Computed values

amorphous Ta2O5 surface with an OH density of 4.7 nm⁻², HfCl4 adsorbed on a full inhibitor layer of ethanol (bound by EtOH + OH* → C2H5O* + H2O; 4.7 per nm²), in-plane cell area 1.27 nm², pressure of the gas 10 Pa
functional: transition-state theory on optB88-vdW//r²SCAN+rVV10
remark: not checked against measurements; one patch of a glass that a learned potential made; the slab has a lower form; with estimated vibrations
log10(equilibrium coverage) of the molecularly adsorbed species at 250 °C, as a fraction of sites and with reactions neglected: -7.9

amorphous SiO2 surface with an OH density of 4.1 nm⁻², full inhibitor layer of butylamine (bound by BuNH2 + OH* → C4H10N* + H2O), 1.45 nm² supercell, coverage of 3.4 molecules/nm²
functional: r²SCAN+rVV10
remark: one patch of a glass that a learned potential made; the full layer is unfavourable at 200 °C and 100 Pa; the slab has a lower form; this layer may not form
⟨d(N–Si)⟩ for bonds to the surface: 1.70 Å
average Bader charge on each molecule's largest adsorbed fragment: -0.77 e
change in surface dipole moment per simulation cell from the uninhibited surface (positive when its positive end faces outward): 0.72 e Å

O interstitial in amorphous InGaZnO4, at a site where it rests at charge 0 as a peroxide ion, with O bonded to Ga at 2.00 Å, Zn at 2.28 Å, and O bonded to Ga at 1.93 Å, Zn at 2.14 Å, In at 2.43 Å
functional: HISS
remark: a learned potential made the glass; not checked against measurements, and a related check on crystals missed; one site in one model; includes a lasting rearrangement of the glass
(0/2−) charge transition level below the CBM: 1.18 eV
(0/2−) charge transition level above the VBM: 2.07 eV

amorphous HfO2 surface with an OH density of 6.7 nm⁻², reaction O-[C8H11O2Si]* + Hf(NMe2)4 → O-Hf(NMe2)3* + [C8H11O2Si]NMe2* (Hf(NMe2)4 = tetrakis(dimethylamido)hafnium) at a full inhibitor layer of trimethoxy(phenyl)silane (bound by SiPh(OMe)3 + H* → SiC8H11O2* + CH4O; 2.5 per nm²), less one molecule per cell,, in-plane cell area 1.19 nm², pressure of the gas 10 Pa
functional: transition-state theory on HSE06-D3(BJ)//r²SCAN+rVV10
remark: not checked against measurements; an unconfirmed saddle; one patch of a glass that a learned potential made; the product can fall back, so it assumes a further step that takes 1 s; the reference layer relaxed to a lower form; with estimated vibrations
log10 of the net rate per site in s⁻¹ at 150 °C, ignoring competing reactions: -25.0
log10 of the net rate per site in s⁻¹ at 250 °C, ignoring competing reactions: -24.2
log10 of the net rate per site in s⁻¹ at 350 °C, ignoring competing reactions: -23.7

amorphous In-Ga-Zn oxide (In:Ga:Zn = 3:1:1), In atom (bonded to 5 O; to 6 O without the defect; 2.46 Å from the defect) at interstitial H (charge +1; as a hydroxyl; nearest metals In at 2.5 Å, Ga at 2.6 Å, In at 2.7 Å, In at 2.7 Å and In at 2.8 Å)
functional: LAK on r²SCAN geometries
remark: such values missed their lab check, which had only other elements; a learned potential made the glass
¹¹⁵In nuclear quadrupole coupling constant (C_Q): 275 MHz

SiH3Cl on a (2×2)-O overlayer at hcp hollows on Ru(0001), θ_O = 1/4 ML, 0.99 intact molecules per nm²
functional: RPBE
remark: not checked against measurements; at best metastable, as a reacted form is lower in r2SCAN+rVV10
adsorption energy (negative if bound): -0.03 eV

elementary step N(CH3)2* + * → CH3NCH2* + H* on RuAl(100) with Al termination
functional: harmonic transition-state theory on r²SCAN+rVV10//rev-vdW-DF2
remark: the same calculation in rev-vdW-DF2 missed its lab check on barriers
log10(k_f/s⁻¹) at 200 °C: 1.3
log10(k_f/s⁻¹) at 300 °C: 3.5
log10(k_f/s⁻¹) at 400 °C: 5.0
log10 of the reverse rate constant in s⁻¹ at 300 °C, per site at unit coverages: 8.3

bare tungsten(110), pentakis(dimethylamido)tantalum adsorbed on a full inhibitor layer of acetylacetone (enol) (bound by Hacac → C5H7O2* + ½ H2; 2.7 per nm²), A = 1.48 nm² per cell
functional: r²SCAN+rVV10
remark: not checked against measurements
adsorption energy of the intact molecule, negative when bound: -0.83 eV

gas-phase reaction SnCl3(NiPr2) → SnCl3(NHiPr) + propene
functional: ωB97M-V//PBE0-D3(BJ)
remark: not checked against measurements
ΔH_rxn at 298 K: 66.9 kJ/mol
reaction free energy at 298 K and 1 bar: 11 kJ/mol
reaction free energy at 500 K and 1 bar: -28 kJ/mol
reaction free energy at 700 K and 1 bar: -67 kJ/mol

thermal atomic layer deposition of MoSi2 from MoO2Cl2 followed by SiH3Cl on the Si-terminated (112) surface of tetragonal MoSi2, doses: 10 Pa for 2 s then 100 Pa for 10 s, with 5 s purges
functional: a mean-field microkinetic model on optB88-vdW//rev-vdW-DF2 (worse than guessing on published processes)
remark: this model missed its lab check; some by-products' volatility is assumed; saturation is unsure, as dense layers rebuild the surface; no growth of MoSi2, with solid SiO2 favoured; that may be false, as this functional puts deposition too far uphill
net per-cycle Mo growth at 300 °C: 0.00 atoms/nm²
net per-cycle Si growth at 300 °C: 0.00 atoms/nm²
net per-cycle Mo growth at 400 °C: 0.00 atoms/nm²
net per-cycle Si growth at 400 °C: 0.00 atoms/nm²

tetragonal P42/nmc phase of HfO2 with 1.56% of the O sublattice left vacant without charge compensation, Hf32O63 supercell, zero stress
functional: DFT (LDA)
remark: not checked against measurements
average high-frequency dielectric constant ε_∞: 5.42

bixbyite indium sesquioxide, Si substituting for In next to Mg substituting for In (Si_In–Mg_In), charge 0, on the In site with 6 O at 2.13 to 2.23 Å, atom: Mg with 5 O at 2.05 to 2.17 Å, part of the defect
functional: DFT (r2SCAN)
ground-state partial charge on magnesium from Bader analysis: 1.70 e

SnF4 (001) surface, reaction Sn* + 4 F* + 3 Al(CH3)3(g) → Sn vacancy + SnF(CH3)3(g) + 3 AlF(CH3)2(g) at a top Sn atom (originally bonded to 6 F), surface area of 1.65 nm² per cell
functional: RPBE//r²SCAN+rVV10
remark: r2SCAN+rVV10 missed its lab check on which materials etch
total reaction energy per atom removed: -2.70 eV

amorphous indium gallium zinc oxide with an atomic ratio of In:Ga:Zn = 3:1:2, 96 O atoms, defect-free, melt-quenched sample 1
functional: HSE06 on r²SCAN geometries
remark: such values missed their lab check; a learned potential made the glass
mean absolute ¹⁷O quadrupolar coupling constant C_Q over all sites: 3.53 MHz
mean absolute ¹⁷O quadrupolar coupling constant C_Q over the 38 sites coordinated by 3 metal atoms: 5.02 MHz
mean absolute ¹⁷O quadrupolar coupling constant C_Q over the 58 sites coordinated by 4 metal atoms: 2.55 MHz

clean GaN(000-1)-2×2 with Ga adatoms, neutral Al atom on Ga's site, 1.05 nm² cell
functional: rev-vdW-DF2//r²SCAN+rVV10
remark: r2SCAN+rVV10 missed its lab check
segregation energy from the sixth atomic layer to an adatom's place (negative if favourable): 0.41 eV
energy change on moving the atom from the sixth layer to the second layer: -0.02 eV
segregation energy from layer 6 to layer 4, negative if favorable: -0.01 eV

otherwise hydrogen-covered silicon (001)-(2×1) surface with SB steps in the nonrebonded configuration, reaction C2H2(g) → C2H2* (addition to dangling bonds; one C atom bonds to each site) at two neighbouring atoms of a step's edge (bare Si and bare Si), A = 4.73 nm² per surface cell
functional: r²SCAN+rVV10
remark: one of the step's bonds has already formed
zero-point vibrational contribution to ΔE_ads in the pre-reaction state: 0.04 eV